Computed values

Formula; Symmetry; System; Method; Remark; Result
Th4H3(NH2)N4; P1; (001) surface; r2SCAN+rVV10; -; surface energy 0.4 J/m²
Sn2CaF6; #143; -; r2SCAN+rVV10; -; net moment 0.0 μB per atom
Tl3La5; #140; -; DFT-PBE; -; "density 8.15 g/cm³; energy above competing phases -21 meV/atom; cohesive energy 3.75 eV/atom; states at Fermi level 1.20 per eV per atom"
ZnPtBa; #129; -; DFT-r2SCAN; -; energy of formation -0.7 eV per atom
LuIn; P4/mmm; (100) surface; DFT-PBE; -; surface energy 1.1 J/m²
GaIrBa; #129; -; DFT-r2SCAN; -; net moment 0.0 μB per atom
ZrSi2N4 (0001) surface; #164; -; r2SCAN+rVV10; -; surface energy 0.2 J/m²
half-Heusler LuNiBi; F-43m; (100) surface, no spin; r2SCAN+rVV10; may be polar; surface energy 1.5 J/m²
InZnIO6; #150; -; DFT-HSE06; -; calculated band gap 3.0 eV
MgCa2Ge2; #127; -; DFT-r2SCAN; -; "largest atomic moment 0.04 μB; magnetisation 0.04 T; size of the spin polarisation at Fermi level 21 %; lead of parallel spins over the best other order 13 meV per magnetic atom"
PdSiI4; #82; -; r2SCAN+rVV10; -; energy of formation -0.1 eV per atom
BiPbPdAc; #129; -; DFT-PBE; -; "density 10.48 g/cm³; energy above competing phases 96 meV/atom; cohesive energy 3.81 eV/atom; states at Fermi level 0.48 per eV per atom"
AlCuGeTe4; #82; -; DFT-HSE06; -; calculated band gap 0.8 eV
double perovskite TiZnNd2O6 (100) surface; -; -; DFT-r2SCAN; -; surface energy 1.4 J/m²
LuPS4; #2; -; r2SCAN+rVV10; -; net moment 0.0 μB per atom
HfNAt; #59; -; DFT-HSE06; -; calculated band gap 1.9 eV
Al-doped 4H-SiC (N_Al = 10^20.3 cm⁻³, T_growth = 2100 °C, anion share = 1); -; -; HSE06 defect energies in mass action; in holes, at the solubility limit; log10 of the doping limit per cm³ 19.20
NbTaNa2O6; #146; -; DFT-r2SCAN; -; "density 5.82 g/cm³; energy above competing phases 4 meV/atom; cohesive energy 6.16 eV/atom"
PaTh2O5Te (001) surface; #129; -; r2SCAN+rVV10; -; surface energy 0.2 J/m²
Ba–S complex in Al15Ga21N36; -; -; VASP (PBE+U); -; "level above the valence edge 1.283 eV; barrier to hole capture 0.253 eV; log10 of the hole capture coefficient -9.78 cm³/s; luminescence energy 2.28 eV"
Au on Pd(100), at 400 K and 0.1 ML/s; -; -; DFT-PBE; -; "terrace barrier 0.594 eV; descent barrier 0.502 eV"
Li7Mg4Rh11Ga22; C2/m; -; BEEF-vdW; -; volume 15 Å³ per atom
SnLuKO4; #14; -; DFT-HSE06; -; calculated band gap 4.1 eV
AgSrGe; #194; -; DFT-PBE; -; "largest atomic moment 0.08 μB; magnetisation 0.04 T; size of the spin polarisation at Fermi level 47 %; lead of parallel spins over the best other order 9.1 meV per magnetic atom"